First-principles data

| Formula | System | Theory | Ge-Ge bond length of the newly formed bond in the product [Å] | Product-state bond length of the newly formed Ge–H bond [Å] |
|---|---|---|---|---|
| Ge(001) surface with a 2×1 surface unit cell and H termination | reaction GeH3SiH3(g) + H* → GeH3* + SiH4(g) (exchange with a surface group; the molecule's Ge atom gives one of its own H atoms to the leaving group, and takes the surface's) at a surface Ge atom, 2.56 nm² surface cell | r2SCAN+rVV10 | 2.42 | 1.53 |